Calculated properties

crystal; symmetry; case; theory; result
ordered Ba0.5Ca0.5Sb2; Pm; (100) surface, top layer Ba, then Sb and, on the other side, top layer Ca, then Sb; r²SCAN+rVV10; "mean surface energy 0.66 J/m²; mean tensile surface stress averaged over directions 0.4 N/m"
Mg3Mo2Al18; Fd-3m; single Al ↔ Mg site swap, charge: 0; r2SCAN meta-GGA; energy to exchange two nearby atoms 0.74 eV
ScWN3; P2_1/m; N antisite on the W site, in equilibrium with the host's decomposition products; r²SCAN with HSE06 band edges; formation energy with Fermi level in mid gap 3.73 eV
Mg3As2; Ia-3; Mg-site Al, defect formation energy minimized over growth conditions; r²SCAN with HSE06 band edges; "formation energy with Fermi level at valence band top (charge +1) -0.78 eV; formation energy with Fermi level at valence band top (charge 0) 1.24 eV; formation energy with Fermi level at valence band top (charge -1) 3.46 eV"
TmAgSi; P-62m; (11-21) surface, ending in 2 Si over 2 Tm; r2SCAN meta-GGA; work function 4.09 eV
C20H12Cd3N14S6; P-1; (11-1) surface, top layer S, then S and HS, from the bulk band edges; HSE06 hybrid DFT; ionization potential 6.86 eV
Fe2AlO4 spinel; Fd-3m; (111) surface, top layer half a layer of Fe, then 4 O; r2SCAN meta-GGA; work function 4.20 eV
HfTi5N5; C2/m; single Hf ↔ Ti site swap, charge: 0; r2SCAN meta-GGA; energy to exchange two nearby atoms 0.13 eV
diamond (C); -; N-Mg pair (N_{C}–Mg_{C}); r2SCAN meta-GGA; "binding energy (positive if they attract) (Mg_C(0) + N_C(+1) → Mg_C–N_C(+1)) 3.15 eV; binding energy (positive if they attract) (Mg_C(-1) + N_C(+1) → Mg_C–N_C(0)) 3.92 eV; binding energy (positive if they attract) (Mg_C(-2) + N_C(+1) → Mg_C–N_C(-1)) 4.69 eV"
IrSbP; P21/c; Si on P's site; r²SCAN with HSE06 band edges; "transition level above valence band (0/-1) 0.01 eV; transition level below conduction band (0/-1) 1.45 eV"
YOF; R-3m; migration of the K interstitial, rhombohedral, q = +1; r2SCAN meta-GGA; "migration barrier (within the (0 0 1) plane) 2.49 eV; upper bound on the migration barrier (in all three dimensions) 3.59 eV"
kesterite Cu2ZnGeS4; -; Ge-site Sb; r²SCAN with HSE06 band edges; "transition level above valence band (+1/0) 0.85 eV; transition level below conduction band (+1/0) 1.05 eV; transition level above valence band (0/-1) 1.38 eV; transition level below conduction band (0/-1) 0.53 eV"